First-principles data

cadmium telluromolybdate (space group P-421m), start: r²SCAN | G0W0 from r²SCAN | least direct gap by G0W0 from r2SCAN 5.01 eV | excess of the least direct gap over the band gap by G0W0 from r2SCAN 0.05 eV; vs measured: band gap = 3.59 eV (tetragonal)
dolomite-type CaSn(BO3)2, start: r²SCAN | G0W0 from r²SCAN | least direct gap by G0W0 from r2SCAN 7.38 eV | excess of the least direct gap over the band gap by G0W0 from r2SCAN 0.35 eV
lanthanum metaphosphate (space group C2221), start: r²SCAN | G0W0 from r²SCAN | least direct gap by G0W0 from r2SCAN 9.05 eV | excess of the least direct gap over the band gap by G0W0 from r2SCAN 0.00 eV
chalcopyrite GaAs0.5P0.5 (space group I-42d), start: r²SCAN | G0W0 from r²SCAN | least direct gap by G0W0 from r2SCAN 2.14 eV | excess of the least direct gap over the band gap by G0W0 from r2SCAN 0.00 eV; vs measured: GaAs0.5P0.5 (alloy, F-43m): smallest direct gap = 2.04 eV (polycrystal, 1e+17 carriers per cm³, 300 K, electroreflectance)